First-principles data

(AgxCu1−x)2ZnSiS4 (x = 0.75) in Pc, no. 7, disordered solid solution by hybrid DFT (HSE06) → calculated energy band gap 2.92 eV
C18H4CuF10N2O4 in P-1 by r2SCAN+rVV10 → calculated energy band gap 1.77 eV